HgZnSSe (space group Pm)
functional: DFT-r2SCAN
calculated energy band gap: 0.45 eV

Cu1 F2 S1 Sb1 (space group Cmcm, #63)
functional: PET-MAD-S 1.6 (machine-learned potential)
bulk modulus K: 41 GPa

intermetallic FeNi$_6$(10-11) (space group R-3, #148), 8.2-Å-thick slab
functional: DFT-r2SCAN
magnetic moment per atom: 1.08 μB per atom

WMoGe4 (space group P4/mmm)
functional: vdW-DF3-opt1
remark: doubtful: it includes the strain energy of another functional's geometry
enthalpy of formation: -0.07 eV/atom

SrMnF6 (space group R-3m)
functional: PBEsol+U
elastic constant C$_{33}$: 155.6 GPa
elastic constant C$_{44}$: 27.08 GPa
highest spin magnetic moment among all atomic sites: 2.829 Bohr magnetons
ν$_{VRH}$: 0.324
polycrystalline longitudinal sound velocity: 4.878 km s⁻¹
polycrystalline transverse sound velocity: 2.490 km s⁻¹

intermetallic Ir$_5$Pt(100) (space group Cmmm, #65), 7.7-Å-thick slab
functional: DFT-HSE06
WF: 5.76 eV

magnesium orthovanadate (space group Cmce, #64), antimony incorporated on the magnesium sublattice (Sb$_\text{Mg}$) (site 2 of 2), substituted fraction x = 1/6
functional: DFT-r2SCAN
cell spin magnetic moment: 1 Bohr magnetons
highest spin magnetic moment among all atomic sites: 0.420 Bohr magnetons

intermetallic Mg$_3$RhAg$_2$(110) (space group P4/mmm, #123), 11.2-Å-thick slab
functional: DFT-HSE06
electronic density of states near the Fermi level (within about 0.2 eV): 0.295 states/eV per atom

intermetallic Au$_3$Ag$_4$Sn$_2$(001) (space group C2/m, #12), 16.7-Å-thick slab
functional: DFT-r2SCAN
average distance from each atom to its closest neighbor: 2.839 Å
extent of the slab's atomic coordinates along the surface normal: 15.16 Å
smallest interatomic separation: 2.720 Å

intermetallic Cu$_5$Al$_{11}$ (space group P4mm, #99)
functional: M11-L
electronic density of states near the Fermi level (within about 0.4 eV): 0.329 states/eV per atom

CuPtF$_6$ (copper platinum fluoride) (space group R-3, #148), (10-10) surface plane, 5.8-Å-thick slab
functional: DFT (LDA)
ionization energy: 8.78 eV

Al4 N3 P1(11-20) (space group P3m1, #156), 6.5-Å-thick slab
functional: optB88-vdW
calculated energy band gap: 1.59 eV

ordered Hf$_{0.75}$Ti$_{0.25}$S$_{0.75}$Se$_{1.25}$, sheet
functional: DFT-PBEsol
ionization energy: 5.50 eV

ordered Al$_{0.5}$In$_{0.25}$Ga$_{0.25}$P$_{0.75}$Sb$_{0.25}$ (space group Amm2, #38)
functional: GFN1-xTB (tight binding)
average volume per atom: 23.4 Å³/atom

HfTaTeSSe2 (space group C2/m)
functional: vdW-DF3-opt2
electronic density of states near the Fermi level (within about 0.4 eV): 0.412 states/eV per atom

Y$_4$Al$_4$O$_{11}$ (yttrium aluminum oxide) (space group Pm, #6)
functional: DFT-HSE06
cell length a: 5.166 Å
unit-cell parameter b: 7.326 Å
lattice constant c: 5.317 Å

intermetallic Y$_4$Zn$_3$Al (space group Pmmm, #47), neutral aluminum-site vacancy (VAl), supercell of 32 atoms
functional: DFT-r2SCAN
avg. 1NN radial relaxation around the defect (+ outward, − inward): -0.051 Å
maximum host-atom displacement: 0.091 Å

Bi1 Ca2 K2 Sb1 (space group P4mm, #99), neutral potassium-site vacancy (VK) (next to 1 Sb), 24-atom cell, chemical potentials of the pure elements
functional: BEEF-vdW
remark: doubtful: it includes the strain energy of another functional's geometry
formation energy E$_f$: 2.02 eV

SrMgGe (strontium magnesium germanide) (space group Pnma, #62)
functional: SCAN
remark: doubtful: it includes the strain energy of another functional's geometry
enthalpy of formation: -0.60 eV/atom

Lu$_2$TlF$_7$ (lutetium thallium fluoride) (space group Cmmm, #65), (100) surface plane, 3.4-Å-thick slab
functional: DFT-PBEsol
γ$_{surf}$: 0.48 J/m^2

Sc$_3$PtZn$_3$Si$_2$ (scandium platinum zinc silicide) (space group P-62m, #189), (10-10) surface plane, 5.6-Å-thick slab
functional: DFT-PBEsol
electronic density of states near the Fermi level (within about 0.2 eV): 0.503 states/eV per atom

6R-tantalum(IV) sulfide (space group R3m, #160), niobium incorporated on the tantalum sublattice (NbTa) (site 2 of 2), substituted fraction x = 1/8
functional: rVV10
electronic density of states near the Fermi level (within about 0.4 eV): 0.532 states/eV per atom

intermetallic HfIrAl$_2$ (space group Cmcm, #63)
functional: DFT-r2SCAN
electronic density of states near the Fermi level (within about 0.2 eV): 0.404 states/eV per atom

intermetallic TiCo$_2$Al$_2$ (space group I4/mmm, #139)
functional: DFT-r2SCAN
electronic density of states near the Fermi level (within about 0.4 eV): 0.780 states/eV per atom
degree of spin polarisation around E$_F$: -40.81 %
highest spin magnetic moment among all atomic sites: 1.615 Bohr magnetons